First-principles data

HgMg2Te3 [Imm2] was studied in PET-OMAD-S (machine-learned potential), where its shear modulus (Hill average) equals 8.45 GPa, its Young's modulus (Hill average) equals 23.60 GPa, its Poisson's ratio (Hill average) equals 0.397, its longitudinal speed of sound in a polycrystal equals 3.090 km/s, its transverse speed of sound in a polycrystal equals 1.276 km/s and its elastic Debye temperature equals 133.1 K.

V2WNb2 [R-3m] was studied in hybrid DFT (HSE06) (remark: without LO-TO splitting), where its top optical phonon equals 266 cm⁻¹.

Mg3MoN3 [Cmcm] (biaxial ε_∥ = +1.6%, (001) plane) was studied in DFT (PBEsol), where its volume equals 11.7 Å³ per atom.

Cd2Zn4SeTe5 [P3m1] was studied in vdW-DF-C09, where its volume equals 29.7 Å³ per atom.